DFT results

* pyrochlore gadolinium ruthenate, Vac_O (q = 0), O-rich: r2SCAN+U energy of formation 3.8 eV
* PbGeS2 (space group P21/c), neutral S vacancy, S-rich: r2SCAN meta-GGA energy of formation 2.2 eV
* ZrSe3 (space group P21/m), neutral Se vacancy, Se-rich: HSE06+D3 energy of formation 0.9 eV
* Ag2ZnSiS4 (space group Pc), neutral S vacancy, S-rich: r2SCANh energy of formation 2.7 eV
* monoclinic Cu2ZnSiSeS3 (space group Pc), Vac_Cu (q = 0), Cu-rich: r2SCAN meta-GGA energy of formation 0.5 eV
* Sr3Ir2O7 (space group P2/c), neutral O vacancy, O-rich: r2SCAN meta-GGA energy of formation 3.2 eV
* SrCu2GeS4 (space group P3221), neutral S vacancy, S-rich: r2SCAN meta-GGA energy of formation 2.1 eV
* tetragonal bismuth copper oxysulfide (space group P4/nmm), Vac_Bi (q = 0), Bi-rich: r2SCAN+rVV10 energy of formation 1.1 eV
* monoclinic Cu2In2SeS3 (space group C2), Vac_Cu (q = 0), Cu-rich: r2SCAN meta-GGA energy of formation 0.5 eV
* triclinic TeSe (space group P1), Vac_Te (q = 0), Te-rich: r2SCAN+rVV10 energy of formation 1.2 eV
* triclinic Na4Ge2Se5 (space group P-1), Vac_Se (q = 0), Se-rich: r2SCAN+rVV10 energy of formation 1.6 eV
* monoclinic Ni17O4(AsO6)2(AsO4)4 (space group P2/m), Vac_O (q = 0), O-rich: r2SCAN+U energy of formation 2.9 eV
* rhombohedral Gd3YO6 (space group R-3), Vac_Y (q = 0), Y-rich: r2SCAN meta-GGA energy of formation 13.6 eV
* monoclinic Ca3CuAg (space group P2_1/m), Vac_Cu (q = 0), Cu-rich: r2SCAN+rVV10 energy of formation 0.7 eV
* rhombohedral NaTi2(AsO4)3 (space group R-3c), Vac_O (q = 0), O-rich: r2SCAN meta-GGA energy of formation 2.3 eV
* MgNiGeO4 (space group Imma), neutral Ni vacancy, Ni-rich: r2SCAN+U energy of formation 5.1 eV
* trigonal FeAs2O6 (space group P-31m), Vac_O (q = 0), O-rich: r2SCAN+U energy of formation 4.0 eV
* monoclinic HfTeO5 (space group Cc), Vac_O (q = 0), O-rich: r2SCAN meta-GGA energy of formation 2.0 eV
* orthorhombic indium antimony telluride (space group Immm), Vac_Te (q = 0), Te-rich: r2SCAN+rVV10 energy of formation 2.1 eV
* monoclinic MnFe7(PO4)8 (space group Pm), Vac_Fe (q = 0), Fe-rich: r2SCAN+U energy of formation 8.7 eV
* (NF4)(BF4) (space group Pbcm), neutral B vacancy, B-rich: r2SCAN+rVV10 energy of formation 14.0 eV
* orthorhombic Y4OsTe (space group Pnma), Vac_Te (q = 0), Te-rich: r2SCAN+rVV10 energy of formation 4.4 eV
* η-Ti3NiAl2N, Vac_N (q = 0), N-rich: r2SCAN meta-GGA energy of formation 4.8 eV
* orthorhombic Pt2Sn (space group Pnma), Vac_Sn (q = 0), Sn-rich: r2SCAN meta-GGA energy of formation 1.9 eV